Calculated properties

compound, system, theory, remark, result
CH2CH adsorbed on Ir(211), -, r2SCAN+rVV10//rev-vdW-DF2, the same calculation in rev-vdW-DF2 missed its lab check, ΔE_form (ref. CH4(g) and H2(g)) 0.76 eV
"clean Si(001)-2×1, strained by −3.0% in its plane", "reaction Si2H6(g) → Si2H5* + H* (dissociative adsorption) at the two atoms of one dimer (bare Si and bare Si), 2.22 nm² cell", rev-vdW-DF2//r2SCAN+rVV10, not checked against measurements, ΔE_ads before reaction (negative if bound) -0.60 eV; reaction energy relative to the separated reactants -2.30 eV
amorphous indium gallium zinc oxide with an atomic ratio of In:Ga:Zn = 10:1:1, "O atom (of a hydroxyl; neighbours In at 2.24 Å (which has 6 O), In at 2.28 Å (6 O), In at 2.36 Å (6 O); H at 0.974 Å; 0.97 Å from the defect) at interstitial H (charge +1; as a hydroxyl; nearest metals In at 2.5 Å, In at 2.6 Å, In at 2.7 Å, In at 2.9 Å and In at 3.1 Å)", LAK with a full core hole on r2SCAN geometries, such values missed their lab check; a learned potential made the glass; includes a lasting rearrangement of the glass, O K-edge absorption onset shift relative to the same atom without the defect 2.24 eV; O K-edge absorption centroid shift relative to the same atom without the defect 1.03 eV
Al in place of one Si atom in the top plane of the Si/Ti-terminated TiSi(210) surface, axes b < c < a, BEEF-vdW on rescaled rev-vdW-DF2 geometries, the same calculation in rev-vdW-DF2 missed its lab check on pure metals, "ΔE_sub (Al from Al(s), Si to Si(s)) 1.06 eV; E_segr from a like site at 5.0 Å depth to this site (negative if exothermic) 0.14 eV"